Simulation summary

With DD-PBE0 on HSE06 geometries, we obtain for a molybdenum substitutional on indium neighboring a nitrogen substitutional on oxygen (MoIn–NO) in bixbyite In2O3 in Ia-3 (charge +1, spin 1/2, on the In site with 6 O at a mean 2.19 Å, about C1 symmetry, nucleus: In with 6 O at 2.12 to 2.27 Å, 3.4 Å from the atom with the most spin) an e²Qq/h of ¹¹⁵In of 104 MHz and a Voronoi atomic spin population ρ of 0.009 electrons.
With HSE06 hybrid DFT, we obtain for a tungsten substitutional on gallium (WGa) in GaInO4Zn in P2/m (Ga and Zn ordered in rows, charge +2, spin 1/2, about Cs symmetry, nucleus: In with 6 O at 2.15 to 2.32 Å, 3.73 Å from the atom with the most spin) (remark: sensitive to the k-mesh) an e²Qq/h of ¹¹⁵In of 221 MHz, an asymmetry parameter of the electric-field-gradient (EFG) tensor of 0.49, a Voronoi atomic spin population ρ of 0.006 electrons, a net s-electron spin within the atom's projector augmented-wave sphere of 0.003 electrons, an atomic p spin population ρp (PAW sphere) of 0.003 electrons and a d-projected spin magnetization within the atom's PAW sphere of 0.001 electrons.
Calculations on an indium substitutional on hafnium neighboring a lanthanum substitutional on hafnium (InHf–LaHf) in m-HfO2 (charge -1, spin 1/2, about C1 symmetry, nucleus: In with 6 O at 2.08 to 2.26 Å, part of the defect, 2.69 Å from the atom with the most spin) with HSE06 hybrid DFT (remark: this charge is never the stable one) yield an e²Qq/h of ¹¹⁵In of -83.8 MHz, an asymmetry parameter of the electric-field-gradient (EFG) tensor of 0.60, a Voronoi atomic spin population ρ of -0.006 electrons, a net s-electron spin within the atom's projector augmented-wave sphere of -0.003 electrons and an atomic p spin population ρp (PAW sphere) of -0.004 electrons.